{"compound": "In-Ga-Zn oxide (amorphous, 2:3:1 metal atomic ratio)", "system": "O atom (bonded to 3 Ga; 2.93 Å from the defect) at interstitial H (charge -1; as H on metal; nearest metals Ga at 1.8 Å, In at 2.0 Å, Ga at 2.8 Å, Ga at 3.0 Å and Ga at 3.2 Å)", "method": "LAK on r2SCAN geometries", "remark": "such values missed their lab check; a learned potential made the glass; usually not the lowest form at this charge", "quadrupole coupling C_Q of ¹⁷O [MHz]": 5.78}
{"compound": "a-HfO2 slab with 6.7 surface OH per nm²", "system": "reaction Hf(NEtMe)4 → HfC12H32N4(H)* (in which the surface's O-H bond parts, with what it took from the surface in brackets; Hf(NEtMe)4 = tetrakis(ethylmethylamido)hafnium) at a full inhibitor layer of (dimethylamino)trimethylsilane (bound by SiMe3(NMe2) + H* → SiC3H9* + C2H7N; 2.5 per nm²), 1.19 nm² slab cell, gas phase at 10 Pa", "method": "transition-state theory on optB88-vdW//r2SCAN+rVV10", "remark": "not checked against measurements; a product has no bond to the surface, and might desorb; an unconfirmed saddle; one patch of a glass that a learned potential made; the product can fall back, so it assumes a further step that takes 1 s; with estimated vibrations", "log10 of the net rate per site in s⁻¹, ignoring competing reactions (150 °C)": -9.1, "log10 of the net rate per site in s⁻¹, ignoring competing reactions (250 °C)": -11.3, "log10 of the net rate per site in s⁻¹, ignoring competing reactions (350 °C)": -12.7}
{"compound": "interstitial O in loosely packed, low-density amorphous InGaZnO4 (4.75 g/cm³)", "system": "charge 0, as a peroxide ion, with O bonded to Zn at 1.96 Å, Ga at 2.13 Å, and O bonded to Zn at 2.02 Å, In at 2.16 Å", "method": "r2SCAN meta-GGA", "remark": "a learned potential made the glass", "O-O bond length [Å]": 1.484, "highest harmonic wavenumber of the defect's atoms, with the host held [cm-1]": 877, "mean Bader charge of that O [e]": -0.70}
{"compound": "gas-phase dissociation MoCl2(NCMe)2⁻ → MoCl2(NCMe)⁻ + MeCN", "system": "NCMe: acetonitrile", "method": "ωB97M-V//ωB97X-D3(BJ)", "remark": "not checked against measurements; far from the other functionals; a ground state's spin is unsure; the ion is at best metastable", "dissociation energy at 0 K [eV]": -0.88}
{"compound": "α-quartz silica", "space_group": "#154", "system": "(Mg_Si + P_Si) complex, charge -1, atom: O with 1 P at 1.47 Å and 1 Mg at 1.97 Å, 1.5 Å from the defect", "method": "r2SCAN ΔSCF", "remark": "such values missed their lab check", "core-level O 1s binding-energy shift (relative to the perfect crystal) [eV]": -1.17, "initial-state part of the O 1s shift (relative to the perfect crystal) [eV]": -1.15, "final-state (screening) part of the O 1s shift (relative to the perfect crystal) [eV]": -0.02}
{"compound": "C at the Σ5 (310)/[001] symmetric tilt GB in body-centred cubic Nb", "system": "solute coverage of one atom per 0.86 nm²", "method": "RPBE", "remark": "only its sign in r2SCAN was checked against measurements; the two sides sheared, so it depends on the coverage", "Rice-Wang change in the work of separation per solute atom (negative if embrittling) (solute at its most stable site on either fracture surface) [eV]": 0.71}
{"compound": "gas-phase abstraction TS for ZrCl4 + H → ZrCl3 + HCl", "system": "doublet-state reaction", "method": "ωB97X-D3(BJ)", "Zr-Cl distance (breaking bond) [Å]": 2.71, "Zr-Cl Mayer bond order (breaking bond)": 0.44, "H-Cl distance (forming bond) [Å]": 1.34, "H-Cl Mayer bond order (forming bond)": 0.78}
{"compound": "bare TiN(100)", "system": "reaction [C6H4N3]* + MoCl5 → Cl* + [C6H4N3]MoCl4* at a full inhibitor layer of benzotriazole (bound by benzotriazole → C6H4N3* + ½ H2; 5.0 per nm²), 1.78 nm² cell", "method": "optB88-vdW//r2SCAN+rVV10", "remark": "not checked against measurements; a structure isn't fully relaxed; from a constrained structure, not a true saddle; its electronic state is in doubt; the adsorbed precursor is ionized, so this holds only at about one per cell", "activation barrier (from the adsorbed state) [eV]": 6.65}
{"compound": "scandium-doped wurtzite AlN (16.7% of cation sites)", "system": "(0001)-oriented film at +2% biaxial strain, single Al40Sc8N48 special quasirandom structure", "method": "DFT-LDA", "remark": "not checked against measurements", "static permittivity perpendicular to c (at fixed strain)": 9.25, "static permittivity along c (at fixed strain)": 12.64}
{"compound": "silicon", "system": "Ir_Si, charge state q = 0, spin S = 1/2", "method": "PBEsol (partly with r2SCAN force constants) + T-matrix and Boltzmann transport", "remark": "the same calculation in r2SCAN missed its lab check; leaves out scattering by the defect's spin or reorientation; rough, as it's largely extrapolated to long waves; rough, as its electronic state depends on the k-points", "lattice thermal conductivity at 300 K (1e21 defects/cm³) [W/(m K)]": 11.8}
{"compound": "cyclopentadienyl (Cp) adlayer on Co/Si-terminated CoSi(100)", "system": "lateral cell area: 1.17 nm²", "method": "optB88-vdW//rev-vdW-DF2", "remark": "not checked against measurements", "mean formation energy per adsorbate (0.9 per nm², against CH4(g) and H2(g)) [eV]": 4.78, "mean formation energy per adsorbate (1.7 per nm², against CH4(g) and H2(g)) [eV]": 4.79, "mean formation energy per adsorbate (2.6 per nm², against CH4(g) and H2(g)) [eV]": 4.90, "mean formation energy per adsorbate (3.4 per nm², against CH4(g) and H2(g)) [eV]": 5.06, "mean formation energy per adsorbate (4.3 per nm², against CH4(g) and H2(g)) [eV]": 5.37, "mean formation energy per adsorbate (5.1 per nm², against CH4(g) and H2(g)) [eV]": 5.77}
{"compound": "In-Ga-Zn oxide (amorphous, 1:1:2 metal atomic ratio)", "system": "O atom (neighbours Ga at 1.84 Å (which has 4 O), Zn at 1.86 Å (3 O), Zn at 1.95 Å (4 O); 3.68 Å from the defect) at an O vacancy holding one H (charge 0; as H on metal; the missing O was bonded to 1 In, 1 Ga and 2 Zn; nearest metals Ga at 1.8 Å, Zn at 2.3 Å, In at 2.5 Å, Zn at 2.5 Å and Ga at 3.4 Å)", "method": "HSE06 on r2SCAN geometries", "remark": "not checked against measurements; a learned potential made the glass; this form is never the stable one in HSE06", "isotropic ¹⁷O hyperfine coupling [MHz]": -37.4, "principal ¹⁷O hyperfine value (smallest in size) [MHz]": -23.4, "principal ¹⁷O hyperfine value (middle in size) [MHz]": -23.6, "principal ¹⁷O hyperfine value (largest in size) [MHz]": -65.2}